Simulation summary

Within r2SCAN-D4/SMD//B3LYP-D4, F⁻-induced Si-N bond cleavage of Si(NH₂)₂-NH within the Si(NH₂)₂NH(SiH₂NH)₃ ring in aqueous solution, modelling silicon nitride (3 further explicit waters, etchant at 1 mol/L, associative path) (remark: this method missed its lab check; the change with temperature is unreliable; ωB97M-V's Si-N barriers are far below those from measured etch rates) is found to have a log10 k (Eyring, per bond, k in s⁻¹, 80 °C, 1 M etchant) of 0.0. Within ωB97M-V/SMD//B3LYP-D4, the rupture of the In–O linkage in [In(OH)₃-OSi(OH)₃]⁻, a cluster model of indium silicate, on reaction with HF₂⁻ under aqueous conditions (3 further explicit waters, etchant at 1 mol/L, a path on which the metal first binds the new group) (remark: this method missed its lab check; continuum solvation is poor at so high a charge; the metal has fewer neighbors than in many solids, so may react far more easily than its film; the metal may hold too few waters; ωB97M-V's barriers on metals are below measured ones; forms with a further bridge, which can be much lower, were left out) is found to have a log10 k (Eyring, per bond, k in s⁻¹, 25 °C, 1 M etchant) of 8.5. Within LC-ωPBE-D3(BJ)/SMD//B3LYP-D4, HF₂⁻-mediated scission of the Sn–O bond of Sn(OH)₃–OGa(OH)₂(H₂O) in water (cluster model for In/Ga/Zn/Sn oxides like IGZO and ITO) (3 further explicit waters, etchant at 1 mol/L, a path on which the metal first binds the new group) (remark: this method missed its lab check; the change with temperature is unreliable; the metal has fewer neighbors than in many solids, so may react far more easily than its film; the metal may hold too few waters; ωB97M-V's barriers on metals are below measured ones; forms with a further bridge, which can be much lower, were left out) is found to have a log10 k (Eyring, per bond, k in s⁻¹, 80 °C, 1 M etchant) of 7.2. the Ti–O bond-breaking reaction with two HF in aqueous etching of TiO₂, modeled by the Ti(OH)₃-OTi(OH)₃ cluster (3 further explicit waters, etchant at 1 mol/L, its parts already together, a path on which the metal first binds the new group) was studied in ωB97M-V/C-PCM//B3LYP-D4 (remark: this method missed its lab check; the metal has fewer neighbors than in many solids, so may react far more easily than its film; the metal may hold too few waters; ωB97M-V's barriers on metals are below measured ones; forms with a further bridge, which can be much lower, were left out), where its log10 k (Eyring, per bond, k in s⁻¹, 25 °C, 1 M preassociated etchant) equals 2.4. Within PBE0-D3(BJ)/SMD//B3LYP-D4, the aqueous reaction of the HF₂⁻ ion with Ti(OH)₃-NHTi(OH)₃ (a model cluster for the oxidised surface of titanium nitride) that breaks the Ti–N bond (3 further explicit waters, etchant at 1 mol/L, a path on which the metal first binds the new group) (remark: this method missed its lab check; the change with temperature is unreliable; the metal has fewer neighbors than in many solids, so may react far more easily than its film; the metal may hold too few waters; ωB97M-V's barriers on metals are below measured ones; forms with a further bridge, which can be much lower, were left out) is found to have a log10 k (Eyring, per bond, k in s⁻¹, 80 °C, 1 M etchant) of 11.0. Within PBE0-D3(BJ)/SMD//B3LYP-D4, the aqueous cleavage of the Si-H bond of Si-H at a corner of a ten-atom cage cut from silicon and capped with H, as on a (111) face (a cluster model of silicon) by F⁻ with NH4⁺ (3 further explicit waters, etchant at 1 mol/L, its parts already together, associative path) (remark: this method missed its lab check; the change with temperature is unreliable) is found to have a log10 k (Eyring, per bond, k in s⁻¹, 80 °C, 1 M preassociated etchant) of -7.1. the aqueous In(OH)F(H₂O)-OIn(OH)₂(H₂O) + HF + H₃O⁺ reaction (In–O cleavage, In₂O₃ cluster model) (3 further explicit waters, etchant at 1 mol/L, its parts already together, a path on which the metal first binds the new group) was studied in LC-ωPBE-D3(BJ)/SMD//B3LYP-D4 (remark: this method missed its lab check; the change with temperature is unreliable; a structure keeps a stray imaginary mode; the metal has fewer neighbors than in many solids, so may react far more easily than its film; the metal may hold too few waters; ωB97M-V's barriers on metals are below measured ones; forms with a further bridge, which can be much lower, were left out), where its log10 k (Eyring, per bond, k in s⁻¹, 80 °C, 1 M preassociated etchant) equals 5.2. Within LC-ωPBE-D3(BJ)/SMD//B3LYP-D4, the aqueous cleavage of the Si-Si bond of Si(SiH3)2F-SiH3 (a cluster model of silicon) by F⁻ with NH4⁺ (3 further explicit waters, etchant at 1 mol/L, its parts already together, associative path) (remark: this method missed its lab check; the change with temperature is unreliable; B3LYP-D4 and ωB97M-V disagree, so the saddle may be misplaced) is found to have a log10 k (Eyring, per bond, k in s⁻¹, 80 °C, 1 M preassociated etchant) of -2.6. Within LC-ωPBE-D3(BJ)/SMD//B3LYP-D4, aqueous-phase rupture of the Hf–N linkage in HfF₃-NHHf(OH)₃, a molecular model of surface-oxidised hafnium nitride, by H₂O₂ whose O–O bond stays unbroken (3 further explicit waters, etchant at 1 mol/L, a path on which the metal first binds the new group) (remark: this method missed its lab check; the change with temperature is unreliable; the metal has fewer neighbors than in many solids, so may react far more easily than its film; the metal may hold too few waters; ωB97M-V's barriers on metals are below measured ones; forms with a further bridge, which can be much lower, were left out) is found to have a log10 k (Eyring, per bond, k in s⁻¹, 80 °C, 1 M etchant) of 1.9. the aqueous oxidation of the Si-Si bond of SiH(OH)2-SiH3 (a cluster model of silicon) by H2O2 with HF (3 further explicit waters, etchant at 1 mol/L, its parts already together, multistep oxidation) was studied in r2SCAN-D4/SMD//B3LYP-D4 (remark: this method missed its lab check; the change with temperature is unreliable), where its log10 k (Eyring, per bond, k in s⁻¹, 80 °C, 1 M preassociated etchant) equals 4.3. the aqueous cleavage of the Al-O bond of Al(OH)2(H2O)-OAl(OH)2(H2O) (a cluster model of Al2O3) by HCl (3 further explicit waters, etchant at 1 mol/L, its parts already together, a path on which the metal first binds the new group) was studied in ωB97M-V/C-PCM//B3LYP-D4 (remark: this method missed its lab check; the change with temperature is unreliable; the vibrations don't confirm a saddle; the metal has fewer neighbors than in many solids, so may react far more easily than its film; the metal may hold too few waters; ωB97M-V's barriers on metals are below measured ones; forms with a further bridge, which can be much lower, were left out), where its log10 k (Eyring, per bond, k in s⁻¹, 80 °C, 1 M preassociated etchant) equals 4.8. the cleavage of the Mo–O bond by H₂SO₄ in water for the MoO₂(OH)-OMoO₂OH cluster model of MoO₃ (3 further explicit waters, etchant at 1 mol/L, its parts already together, a path on which the metal first binds the new group) was studied in ωB97M-V/C-PCM//B3LYP-D4 (remark: this method missed its lab check; the change with temperature is unreliable; the metal has fewer neighbors than in many solids, so may react far more easily than its film; the metal may hold too few waters; ωB97M-V's barriers on metals are below measured ones; forms with a further bridge, which can be much lower, were left out), where its log10 k (Eyring, per bond, k in s⁻¹, 80 °C, 1 M preassociated etchant) equals 5.3 and its log10 k (Eyring, per bond, k in s⁻¹, 160 °C, 1 M preassociated etchant) equals 6.7. Within ωB97M-V/C-PCM//B3LYP-D4, Si–O bond cleavage in Si(OH)₂F-OSiH₃ (a cluster model of SiO₂) by F⁻ in aqueous solution (4 further explicit waters, etchant at 1 mol/L, associative path) (remark: this method missed its lab check; the change with temperature is unreliable) is found to have a log10 k (Eyring, per bond, k in s⁻¹, 80 °C, 1 M etchant) of 3.6. Within r2SCAN-D4/SMD//B3LYP-D4, the aqueous cleavage of the Y-O bond of YF2(H2O)-OY(OH)2(H2O) (a cluster model of Y2O3) by HF (3 further explicit waters, etchant at 1 mol/L, a path on which the metal first binds the new group) (remark: this method missed its lab check; the change with temperature is unreliable; the metal has fewer neighbors than in many solids, so may react far more easily than its film; the metal may hold too few waters; ωB97M-V's barriers on metals are below measured ones; forms with a further bridge, which can be much lower, were left out) is found to have a log10 k (Eyring, per bond, k in s⁻¹, 80 °C, 1 M etchant) of 8.3. Si-Ge bond oxidation by H₂O₂ + NH₃ in water (SiGe, cluster model Si(GeH₃)₂(OH)-GeH₃) (3 further explicit waters, etchant at 1 mol/L, its parts already together, multistep oxidation) was studied in LC-ωPBE-D3(BJ)/SMD//B3LYP-D4 (remark: this method missed its lab check; the change with temperature is unreliable; ωB97M-V's barriers for Ge and SiGe are far above those from measured etch rates), where its log10 k (Eyring, per bond, k in s⁻¹, 80 °C, 1 M preassociated etchant) equals -1.2. Within r2SCAN-D4/SMD//B3LYP-D4, the cleavage of the Sc–N bond by HF in water for the ScF₂(H₂O)-NHSc(OH)₂(H₂O) cluster model of ScN (3 further explicit waters, etchant at 1 mol/L, a path on which the metal first binds the new group) (remark: this method missed its lab check; the change with temperature is unreliable; the metal has fewer neighbors than in many solids, so may react far more easily than its film; the metal may hold too few waters; ωB97M-V's barriers on metals are below measured ones; forms with a further bridge, which can be much lower, were left out) is found to have a log10 k (Eyring, per bond, k in s⁻¹, 80 °C, 1 M etchant) of 6.4.